| Crystal | Symmetry | Case | Method | Result |
|---|---|---|---|---|
| Hf3Ti2In | Cmmm | - | HSE | density of states within about 0.2 eV of the Fermi level 0.764 states/eV per atom |
| CoNi2Ga3 | P4/mmm | at 8 GPa | OFR2 | density of states within about 0.2 eV of the Fermi level 0.493 states/eV per atom |
| GePdSiZr | Pmn2_1, no. 31 | in the unit cell of ZrNiGeSi | HSE12s | density of states within about 0.2 eV of the Fermi level 0.200 states/eV per atom |
| BaLaZn2Si2 | P-3m1 | -1% biaxial strain in the (0001) plane | MS1 | density of states within about 0.2 eV of the Fermi level 0.518 states/eV per atom |
| TiRu2 | Fd-3m | on the lattice of TiCo2 | LDA (VWN) | density of states within about 0.2 eV of the Fermi level 0.966 states/eV per atom |
| BTaTe | R-3m, no. 166 | - | r²SCAN | density of states within about 0.2 eV of the Fermi level 0.152 states/eV per atom |
| C3Ge5 | Cm, no. 8 | +2% biaxial strain parallel to (001), zero out-of-plane strain | HSE | density of states within about 0.2 eV of the Fermi level 0.084 states/eV per atom; energy relative to the unstrained cell 10.33 meV/atom; mean in-plane stress, positive in tension 5.138 GPa |
| hafnium zirconium boride HfZrB4 | Immm, no. 71 | - | optB86b-vdW | density of states within about 0.2 eV of the Fermi level 0.104 states/eV per atom |
| tungsten gallium germanide W4GaGe | P4/mmm, no. 123 | - | SCAN+rVV10 | density of states within about 0.2 eV of the Fermi level 0.738 states/eV per atom |
| MgAlIn2 | I-4m2 | +1.5% biaxial strain in the (001) plane | GGA-PBEsol | density of states within about 0.2 eV of the Fermi level 0.403 states/eV per atom; mean Fermi velocity 12.19 10⁵ m/s; mean in-plane stress, positive in tension 0.884 GPa |
| intermetallic TaVNi6 | Cmmm, no. 65 | uniaxial strain ∥ [100]: +3% | r²SCAN | density of states within about 0.2 eV of the Fermi level 0.527 states/eV per atom; energy relative to the unstrained cell 9.203 meV/atom; uniaxial stress, positive in tension 8.262 GPa |
| lanthanum palladium gallium silicide LaPdGa2Si | I4mm, no. 107 | - | optB88-vdW | density of states within about 0.2 eV of the Fermi level 0.365 states/eV per atom |
| barium silver germanide BaAgGe | P4/nmm, no. 129 | - | HSE | density of states within about 0.2 eV of the Fermi level 0.681 states/eV per atom |
| barium aluminum hydride BaAl2H2 | P-3m1, no. 164 | - | LDA (VWN) | density of states within about 0.2 eV of the Fermi level 0.063 states/eV per atom |
| intermetallic Pt2Ag | I4/mmm, no. 139 | - | HISS | density of states within about 0.2 eV of the Fermi level 0.568 states/eV per atom; mean Fermi velocity 6.412 10⁵ m/s |
| intermetallic Ta2Pb | I4/mmm, no. 139 | - | HSE | density of states within about 0.2 eV of the Fermi level 0.295 states/eV per atom; mean Fermi velocity 6.202 10⁵ m/s; shear modulus (Hill average) 85.49 GPa; Young's modulus (Hill average) 218.7 GPa; elastic constant C11 257.3 GPa; elastic constant C12 138.8 GPa |
| ScMnAsO | P4/nmm | -0.5% biaxial strain in the (001) plane | PBEsol+SOC | density of states within about 0.2 eV of the Fermi level 0.474 states/eV per atom; largest spin moment on one atom 1.931 μB; largest orbital moment on one atom, in size 0.031 μB |
| intermetallic Ag2PtCuAl2 | C2, no. 5 | - | HSE | density of states within about 0.2 eV of the Fermi level 0.302 states/eV per atom |
| intermetallic Ti4RuCu | P4/mmm, no. 123 | - | r2SCAN+SOC | density of states within about 0.2 eV of the Fermi level 0.726 states/eV per atom |
| chromium molybdenum vanadium nitride Cr2MoVN4 | P3m1, no. 156 | - | GGA-PBEsol | density of states within about 0.2 eV of the Fermi level 0.542 states/eV per atom; shear modulus (Hill average) 249.4 GPa; Young's modulus (Hill average) 610.8 GPa; elastic constant C11 654.9 GPa; elastic constant C12 178.7 GPa; elastic constant C13 209.1 GPa |
| intermetallic Ir2CuAl | P4mm, no. 99 | - | HSE | density of states within about 0.2 eV of the Fermi level 0.510 states/eV per atom; mean Fermi velocity 4.646 10⁵ m/s |
| LaNiZnGe | R3m | - | r²SCAN | density of states within about 0.2 eV of the Fermi level 0.622 states/eV per atom; mean Fermi velocity 3.914 10⁵ m/s; Drude plasma energy (mean over directions) 4.082 eV; Drude plasma energy (in the basal plane) 4.418 eV; Drude plasma energy (along c) 3.311 eV; resistivity times mean free path, ρλ (mean over directions) 14.53 10⁻¹⁶ Ω m² |
| intermetallic CaLu2Au3 | P4/mmm, no. 123 | - | r²SCAN | density of states within about 0.2 eV of the Fermi level 0.559 states/eV per atom; Drude plasma energy (mean over directions) 5.492 eV; Drude plasma energy (in the basal plane) 6.035 eV; Drude plasma energy (along c) 4.197 eV; resistivity times mean free path, ρλ (mean over directions) 12.59 10⁻¹⁶ Ω m²; resistivity times mean free path, ρλ (in the basal plane) 11.02 10⁻¹⁶ Ω m² |
| LaNi2B2 | C2/c | - | HSE | density of states within about 0.2 eV of the Fermi level 0.374 states/eV per atom |